Ti_Sc substitutional defect at the Al3Sc(111)/Ru(0001) coincidence-lattice interface, areal solute density 1/0.87 nm⁻², commensurate 3:13 surface cells, θ = 16.1°, ε(Ru) = 2.7%, 2.7%; DFT-PBEsol (remark: the same calculation in r2SCAN missed its lab check; an idealized interface, with no sites tried inside the Ru; the conductor would break within itself first); change in Griffith work of interfacial separation per solute atom (Rice-Wang, negative if embrittling), solute on the ruthenium fracture surface: 1.67 eV
TiSi2 in #63, I bound to the Ti vacancy, 10 Si and 3 Ti around I, a single Si shifted from its regular site to one normally occupied by Ti, counting the energy to form the vacancy, I2 gas as the I source, removed Ti placed in a pure Ti reservoir; PBEsol on rescaled r2SCAN geometries (remark: not checked against measurements); heat of solution without zero-point correction: 7.54 eV; solution energy including r2SCAN zero-point energy: 7.57 eV
fluorinated ZnO(10-10) (wurtzite) with an F coverage of 11.9 nm⁻², etch step *ZnF + *O + HF(g) + HF(g) → *ZnF-F + *O-H + HF(g), where F is shared with Zn and Zn (HF splitting its H-F bond over ZnF and O, with a second HF as the proton's relay), before the step the site Zn has bonds of 1.88, 1.93 and 1.99 (to O) and 2.05 Å (to F), 1.34 nm² slab cell; r2SCAN+rVV10 (remark: the saddle covers only a later part of the step; the saddle may be that of another motion; the surface is metastable, as it has a lower form); Zn-F distance at the transition state (a bond that the reaction forms): 2.64 Å; F-H distance at the transition state (a bond that the reaction forms): 1.31 Å; O-H distance at the transition state (a bond that the reaction forms): 1.00 Å; F···H distance in the TS, shorter of the two bonds that break: 1.02 Å; F-H distance at the TS (longer of the two bonds cleaved): 1.55 Å
cluster of 4 Re atoms on a MoTe2 monolayer, unreacted with the surface; HSE06+D3(BJ)//r2SCAN+rVV10 (remark: the same calculation in r2SCAN+rVV10 missed its lab check; rests on an intact structure that is metastable against reacting with the surface; the program warned about an electronic state; the flat form isn't level); energy change on going from the flat-lying to the heaped or upright form: -0.09 eV
O diffusion along the Σ7 (0001) twist grain boundary in hcp Ru; DFT-PBEsol (remark: the same calculation in r2SCAN missed its lab check); solute segregation energy from the preferred site in bulk ruthenium (negative for binding): -1.31 eV
a-Ga-Zn-O (cation ratio Ga:Zn = 1:2), O atom (bonded to 4 Zn; 2.92 Å from the defect) at an O vacancy holding one H (charge +1; as H on metal; the missing O was bonded to 1 Ga and 3 Zn; nearest metals Zn at 1.8 Å, Zn at 1.9 Å, Zn at 2.8 Å, Ga at 3.0 Å and Zn at 3.2 Å); DFT (r2SCAN) (remark: such values missed their lab check; a learned potential made the glass; includes a lasting rearrangement of the glass); ¹⁷O QCC (C_Q): 1.81 MHz; η (EFG): 0.28
amorphous In-Ga oxide (In:Ga = 1:5), Ga atom (bonded to 4 O at 1.85 to 1.89 Å) (the highest in coupling of 3 such), defect-free, quenched sample 7; HSE06 on r2SCAN geometries (remark: such values missed their lab check; a learned potential made the glass); ⁷¹Ga C_Q: 22.7 MHz
SiF3CH3* dissociation to SiF2CH3* + F* at the (111) surface of platinum; RPBE//rev-vdW-DF2; transition-state energy relative to the gas-phase reactant: 1.82 eV
gaseous WF5(NiPr2), name: (diisopropylamido)pentafluorotungsten; ωB97X-D3(BJ); ZPVE: 5.712 eV
BiSbTe3 in #10, Ti at an interstitial site, ordered alloy, elemental reference states for all atomic chemical potentials; rev-vdW-DF2 with HSE06 band edges (remark: an unsure finite-size correction; a lower state may be missing; not checked against measurements); defect formation energy at mid-gap: 0.06 eV; most stable charge state with the Fermi level at midgap: 3 e
non-crystalline In–Ga–Zn oxide with [In]:[Ga]:[Zn] = 1:3:6, O atom (bonded to 2 Ga and 1 Zn at 1.84 to 1.99 Å), quenched sample no. 8, free of defects; HSE06 on r2SCAN geometries (remark: such values missed their lab check; a learned potential made the glass); ¹⁷O QCC (C_Q): 5.48 MHz
3/4-ML Cl-covered GaN(0001) (ML = one Cl per top Ga), reaction Ga(NH2)* + Cl* + NH3(g) → Ga(NH2)2* + HCl(g) at a top Ga atom (originally bonded to 3 N and 2 Cl), 1.05 nm² supercell; r2SCAN+rVV10 (remark: not checked against measurements; a state may be metastable; the polar slab has an unscreened field); ligand-uptake reaction energy: 0.66 eV